Computed values

r²SCAN predicts that a free-standing 0.83 nm diameter [100] nanowire of AuAl2 (space group Fm-3m) (18 atoms per repeat, as Al12Au6) (remark: this method missed its lab check on elements' work functions) has an electron work function of 4.20 eV.
r2SCAN+rVV10 gives O-exchanged, initially bare ZrN(100) (2.4 N nm⁻² replaced) (cell area 0.84 nm²) a φ of 2.46 eV and a shift in work function (ΔΦ) caused by the surface modification of 0.17 eV.
RPBE//r2SCAN+rVV10 gives W(110), with half a layer of O in threefold hollows (2×1) (1.13 nm² cell) a φ of 4.84 eV.
r2SCAN on rescaled PBEsol geometries predicts that an unsupported (0001) film with a thickness of 2.38 nm, made of Co (space group P63/mmc, #194) (thickness of 12 atomic planes) (remark: this method missed its lab check on elements' work functions) has an electron work function of 4.95 eV.
PBEsol on rescaled r2SCAN geometries predicts that a free-standing 0.65 nm thick (110) film of Ru2Al3 (space group I4/mmm) (3 atomic layers) (remark: this method missed its lab check on elements' work functions) has an electron work function of 4.63 eV.
r2SCAN+rVV10 predicts that N-covered Nb(110) at a coverage of 4.3 N atoms/nm², starting from the clean surface (cell area 0.92 nm²) (remark: this method missed its lab check on level shifts) has a φ of 4.35 eV and a shift in work function (ΔΦ) caused by the surface modification of -0.34 eV.
r²SCAN predicts that a free-standing [2-1-10] nanowire (d = 1.07 nm) of TaSi2 (space group P6222, #180) (Ta10Si20 per period, 30 atoms in total) (remark: this method missed its lab check on elements' work functions; partly reconstructed from the ideal cut; magnetic here, unlike the bulk, perhaps spuriously) has an electron work function of 4.47 eV.
PBEsol on rescaled r2SCAN geometries gives an unsupported (001) film with a thickness of 1.78 nm, made of TiSi2 (space group Cmcm, #63) (thickness of 10 atomic planes) (remark: this method missed its lab check on elements' work functions) an electron work function of 4.50 eV.
rev-vdW-DF2 gives Al(CH3) adlayer on the Rh(100) surface (A = 1.16 nm²) (remark: at best metastable in rev-vdW-DF2; a forced packing, past saturation) a surface work function at 11.2 adsorbates/nm² of 4.73 eV, a Bader net charge per adsorbed species (mean) at 11.2/nm² of 1.30 e, a surface work function at 12.0 adsorbates/nm² of 4.24 eV and a Bader net charge per adsorbed species (mean) at 12.0/nm² of 1.32 e.
r²SCAN predicts that a free-standing [110] nanowire (d = 2 nm) of WSi2 (space group I4/mmm, #139) (W36Si70 per period, 106 atoms in total) (remark: this method missed its lab check on elements' work functions) has an electron work function of 4.42 eV.
RPBE on rescaled r2SCAN geometries predicts that an unsupported (010) film with a thickness of 0.52 nm, made of PdSi (space group Pnma, #62) (thickness of 3 atomic planes) (remark: this method missed its lab check on elements' work functions) has an electron work function of 4.45 eV.
r²SCAN gives an unsupported (110) film with a thickness of 2.29 nm, made of OsSi (space group Pm-3m, #221) (thickness of 11 atomic planes) (remark: this method missed its lab check on elements' work functions) an electron work function of 5.09 eV.
r²SCAN gives a free-standing [110] nanowire (d = 0.46 nm) of ScAl2 (space group Fd-3m, #227) (Al3Sc2 per period, 5 atoms in total) (remark: this method missed its lab check on elements' work functions; magnetic here, unlike the bulk, perhaps spuriously; counted from a Fermi level inside its gap) an electron work function of 3.48 eV.
rev-vdW-DF2 predicts that cyclopentadienyl on the Ir(100) surface (A = 1.19 nm²) has a surface work function at 0.8 adsorbates/nm² of 4.92 eV, a Bader net charge per adsorbed species (mean) at 0.8/nm² of -0.12 e, a surface work function at 1.7 adsorbates/nm² of 4.30 eV, a Bader net charge per adsorbed species (mean) at 1.7/nm² of -0.20 e, a surface work function at 2.5 adsorbates/nm² of 3.93 eV and a Bader net charge per adsorbed species (mean) at 2.5/nm² of -0.28 e.
RPBE on rescaled r2SCAN geometries gives an unsupported (0001) film with a thickness of 0.65 nm, made of Os (space group P63/mmc, #194) (3 layers of atoms, upper face decorated with ordered chlorine adatoms at an areal density of 7.7 nm⁻²) (remark: this method missed its lab check on elements' work functions) a work function Φ averaged over both faces of 5.19 eV.
r²SCAN predicts that an unsupported (11-20) film with a thickness of 1.49 nm, made of IrAl3 (space group P63/mmc, #194) (thickness of 7 atomic planes) (remark: this method missed its lab check on elements' work functions) has an electron work function of 4.58 eV.
rev-vdW-DF2 predicts that surface-bound CH3O on the mixed Al/Ru-terminated (110) plane of RuAl (A = 1.01 nm²) has a surface work function at 1.0 adsorbates/nm² of 4.40 eV, a Bader net charge per adsorbed species (mean) at 1.0/nm² of -0.84 e, a surface work function at 3.0 adsorbates/nm² of 3.60 eV, a Bader net charge per adsorbed species (mean) at 3.0/nm² of -0.87 e, a surface work function at 3.9 adsorbates/nm² of 3.26 eV and a Bader net charge per adsorbed species (mean) at 3.9/nm² of -0.86 e.
r²SCAN gives an unsupported (110) film with a thickness of 0.64 nm, made of AlNb3 (space group Pm-3n, #223) (7 atomic layers, Nb termination top and bottom, bulk-truncated d12(Nb–Al) = 0.92 Å) (remark: this method missed its lab check on elements' work functions) an electron work function of 3.47 eV.
r²SCAN predicts that a free-standing [001] nanowire (d = 0.44 nm) of HfAl3 (space group I4/mmm, #139) (D0₂₂ phase, 8 atoms per 1D unit cell, Al6Hf2) (remark: this method missed its lab check on elements' work functions; partly reconstructed from the ideal cut; magnetic here, unlike the bulk, perhaps spuriously) has an electron work function of 4.22 eV.
r²SCAN gives a free-standing 2.9 nm thick (0001) film of Re (space group P63/mmc) (13 atomic layers) (remark: this method missed its lab check on elements' work functions) an electron work function of 4.96 eV.
rev-vdW-DF2 gives an adlayer of acac on Pt(111) (1.29 nm² cell, acac: acetylacetonate) a surface work function at 0.8 adsorbates/nm² of 4.92 eV, a Bader net charge per adsorbed species (mean) at 0.8/nm² of -0.32 e, a surface work function at 1.6 adsorbates/nm² of 4.42 eV, a Bader net charge per adsorbed species (mean) at 1.6/nm² of -0.38 e, a surface work function at 2.3 adsorbates/nm² of 4.17 eV and a Bader net charge per adsorbed species (mean) at 2.3/nm² of -0.42 e.
PBEsol on rescaled r2SCAN geometries gives a free-standing 1.14 nm thick (110) film of Cu (space group Fm-3m) (9 atomic layers, with 5.5 O atoms/nm² adsorbed in an ordered layer on the top face) (remark: this method missed its lab check on elements' work functions) a work function Φ averaged over both faces of 5.02 eV.
rev-vdW-DF2 predicts that CoSi2(110) (Co/Si termination) with an N,N'-dimethylacetamidinate adlayer (1.62 nm² cell, Me-amd: N,N'-dimethylacetamidinate) has a surface work function at 2.5 adsorbates/nm² of 2.67 eV, a Bader net charge per adsorbed species (mean) at 2.5/nm² of -0.73 e, a surface work function at 3.1 adsorbates/nm² of 2.47 eV, a Bader net charge per adsorbed species (mean) at 3.1/nm² of -0.75 e, a surface work function at 3.7 adsorbates/nm² of 2.23 eV and a Bader net charge per adsorbed species (mean) at 3.7/nm² of -0.75 e.
r²SCAN predicts that a free-standing 0.33 nm thick (101) film of Pt2Si (space group I4/mmm) (3 atomic layers, both faces Pt-terminated and cut 0.82 Å above the next Si layer) (remark: this method missed its lab check on elements' work functions) has an electron work function of 5.31 eV.
rev-vdW-DF2 predicts that MoO2 adlayer on the Mo(321) surface (A = 1.11 nm²) has a surface work function at 4.5 adsorbates/nm² of 4.92 eV, a Bader net charge per adsorbed species (mean) at 4.5/nm² of -1.41 e, a surface work function at 5.4 adsorbates/nm² of 5.13 eV, a Bader net charge per adsorbed species (mean) at 5.4/nm² of -1.39 e, a surface work function at 8.1 adsorbates/nm² of 6.04 eV and a Bader net charge per adsorbed species (mean) at 8.1/nm² of -0.75 e.
r²SCAN predicts that a free-standing 0.2 nm thick (11-20) film of Cu2Al3 (space group P-3m1) (1 atomic layer) (remark: this method missed its lab check on elements' work functions) has an electron work function of 4.40 eV.
PBEsol on rescaled r2SCAN geometries predicts that an unsupported (101) film with a thickness of 0.75 nm, made of Al2Cu (space group I4/mcm, #140) (slab of 12 atomic layers cleaved to leave Al 0.34 Å above the underlying Cu plane on each face, upper face carrying an ordered array of 4.3 N adatoms per nm²) (remark: this method missed its lab check on elements' work functions; partly reconstructed from the ideal cut) has a work function Φ averaged over both faces of 4.36 eV.
r²SCAN gives an unsupported (100) film with a thickness of 1.75 nm, made of CoSi (space group P213, #198) (thickness 32 atomic layers, each face terminated by Co and Si and cut 0.87 Å above the subsurface Co/Si layer, ordered H adatoms on the top face only, areal density 5.2 nm⁻²) (remark: this method missed its lab check on elements' work functions; magnetic here, unlike the bulk, perhaps spuriously) a work function Φ averaged over both faces of 4.48 eV.
r²SCAN predicts that an unsupported (100) film with a thickness of 2.2 nm, made of TaN (space group Fm-3m, #225) (thickness of 10 atomic planes) (remark: this method missed its lab check on elements' work functions) has an electron work function of 3.05 eV.
RPBE on rescaled r2SCAN geometries predicts that an unsupported (0001) film with a thickness of 1.04 nm, made of Al3Pt2 (space group P-3m1, #164) (10 atomic layers, Al termination top and bottom, bulk-truncated d12(Al–Pt) = 0.97 Å) (remark: this method missed its lab check on elements' work functions) has an electron work function of 4.13 eV.
PBEsol on rescaled r2SCAN geometries gives a free-standing [100] nanowire (d = 1.58 nm) of TiAl3 (space group I4/mmm, #139) (D0₂₂ phase, 48 atoms per 1D unit cell, Al36Ti12) (remark: this method missed its lab check on elements' work functions) an electron work function of 4.08 eV.
rev-vdW-DF2 gives NH3 adlayer on Al-terminated Ni2Al3(10-11) (A = 1.21 nm²) a surface work function at 8.3 adsorbates/nm² of 2.43 eV and a Bader net charge per adsorbed species (mean) at 8.3/nm² of -0.29 e.